DFT results

NH3 adsorbed on low-cristobalite SiO2(101) with a surface F density of 4.9 nm⁻², coverage 0.61 per nm², intact / rev-vdW-DF2//r²SCAN+rVV10 (remark: not checked against measurements) / adsorption energy (negative if bound): -0.28 eV